{"compound": "Fm-3m RbCl(110) on Pbam Ca2SnO4(101)", "method": "r²SCAN+rVV10 with HSE06 band edges", "VBM of RbCl relative to Ca₂SnO₄ [eV]": -0.886, "CBM of RbCl relative to Ca₂SnO₄ [eV]": 0.932}
{"compound": "MgBr₂(0001) (P-3m1)/YCuS₂(100) (Pnma) heterointerface, coincidence cell 2", "method": "r²SCAN+rVV10 with HSE06 band edges", "VBM of MgBr₂ relative to YCuS₂ [eV]": -1.69, "CBM of MgBr₂ relative to YCuS₂ [eV]": 1.12}
{"compound": "BiVO₄(010) (C2/c)/Lu₂O₃(100) (Ia-3) heterointerface", "method": "r²SCAN+rVV10 with HSE06 band edges", "VBM of BiVO₄ relative to Lu₂O₃ [eV]": -0.141, "CBM of BiVO₄ relative to Lu₂O₃ [eV]": -2.72}
{"compound": "P63mc CdS(11-20) on P42/nmc HgI2(001)", "method": "r²SCAN+rVV10 with HSE06 band edges", "VBM of CdS relative to HgI₂ [eV]": -0.243, "CBM of CdS relative to HgI₂ [eV]": 0.180}
{"compound": "Pb₂OClF(001) (Cmme)/CdSe(11-20) (P6₃mc) heterointerface", "method": "r²SCAN+rVV10 with HSE06 band edges", "VBM of Pb₂OClF relative to CdSe [eV]": -1.23, "CBM of Pb₂OClF relative to CdSe [eV]": 0.647}
{"compound": "PbBrF(001) (P4/nmm)/InBr(010) (Cmcm) heterointerface", "method": "r²SCAN+rVV10 with HSE06 band edges", "VBM of PbBrF relative to InBr [eV]": -3.30, "CBM of PbBrF relative to InBr [eV]": -1.35}
{"compound": "Fm-3m CaF2(111) on Pnma YF3(101)", "method": "r²SCAN+rVV10 with HSE06 band edges", "VBM of CaF₂ relative to YF₃ [eV]": 0.739, "CBM of CaF₂ relative to YF₃ [eV]": -0.0821}
{"compound": "Pm-3m KMgF3(100) on P63/mmc WSe2(0001)", "method": "r²SCAN+rVV10 with HSE06 band edges", "VBM of KMgF₃ relative to WSe₂ [eV]": -4.18, "CBM of KMgF₃ relative to WSe₂ [eV]": 4.20}
{"compound": "Pca21 HfO2(100) on P63mc ZnO(10-10)", "method": "r²SCAN+rVV10 with HSE06 band edges", "VBM of HfO₂ relative to ZnO [eV]": -1.19, "CBM of HfO₂ relative to ZnO [eV]": 2.33, "experiment": "the interface of ZnO with HfO2: conduction band offset 2.29 eV (HfO2's edge is the higher)"}
{"compound": "P63mc AlN(11-20) on P42/nmc HfO2(100)", "method": "r²SCAN+rVV10 with HSE06 band edges", "VBM of AlN relative to HfO₂ [eV]": 1.35, "CBM of AlN relative to HfO₂ [eV]": 0.691}
{"compound": "SiO₂(001) (P4₁2₁2)/Bi₁₂GeO₂₀(100) (I23) heterointerface, coincidence cell 2", "method": "r²SCAN+rVV10 with HSE06 band edges", "VBM of SiO₂ relative to Bi₁₂GeO₂₀ [eV]": -1.88, "CBM of SiO₂ relative to Bi₁₂GeO₂₀ [eV]": 2.31}
{"compound": "F-43m CuI(110) on F-43m ZnTe(110)", "method": "r²SCAN+rVV10 with HSE06 band edges", "VBM of CuI relative to ZnTe [eV]": -0.0671, "CBM of CuI relative to ZnTe [eV]": 0.455}
{"compound": "R-3m Ca2Pt3O8(0001) on R-3m RbNdO2(0001)", "method": "r²SCAN+rVV10 with HSE06 band edges", "remark": "4f levels left out", "VBM of Ca₂Pt₃O₈ relative to RbNdO₂ [eV]": -1.43, "CBM of Ca₂Pt₃O₈ relative to RbNdO₂ [eV]": -3.26}
{"compound": "InAs(110) (F-43m)/Tl₂O(0001) (R-3m) heterointerface", "method": "r²SCAN+rVV10 with HSE06 band edges", "VBM of InAs relative to Tl₂O [eV]": 0.265, "CBM of InAs relative to Tl₂O [eV]": -0.408}
{"compound": "Fm-3m Ar(100) on R-3m BaTiF6(10-10)", "method": "r²SCAN+rVV10 with HSE06 band edges", "VBM of Ar relative to BaTiF₆ [eV]": -0.278, "CBM of Ar relative to BaTiF₆ [eV]": 3.50}
{"compound": "BaO(100) (Fm-3m)/Ca₃WO₆(10-1) (P2₁/c) heterointerface", "method": "r²SCAN+rVV10 with HSE06 band edges", "VBM of BaO relative to Ca₃WO₆ [eV]": 1.27, "CBM of BaO relative to Ca₃WO₆ [eV]": -0.127}